Calculated properties

formula	space group	system	method	remark	¹⁷⁷Hf Fermi contact hyperfine interaction [MHz]	axial part (A∥ − A_iso)/2 of the ¹⁷⁷Hf hyperfine tensor [MHz]
monoclinic HfO2	P21/c	N on O's site next to Sc on Hf's site, charge +1, spin 1/2, on the O site with 3 Hf at a mean 2.08 Å, about C1 symmetry, nucleus: Hf with 7 O at 2.07 to 2.26 Å, 3.1 Å from the atom with the most spin	DD-PBE0 on HSE06 geometries	the isotropic part lacks core polarization	18.7	1.56